crystal  space group  system  experimental value  theory  CBM depth below vacuum [eV]
monoclinic As1 Ca1 Zn1  C2/m, monoclinic  (010)-oriented surface, 8.4 Å thick film  -  DFT-LDA  3.02
Ga2 Se1 Te1  -  freestanding sheet  -  vdW-DF3-opt2  4.24
tetragonal hafnia  -  (100)-oriented surface, 5.3 Å thick film  HfO2 (phase not stated): electron affinity 2.5 eV  PBE0@PBE  1.28
tetragonal Ag1 Cl5 K4  I4, tetragonal  (110)-oriented surface, 13.5 Å thick film  -  r²SCAN  1.09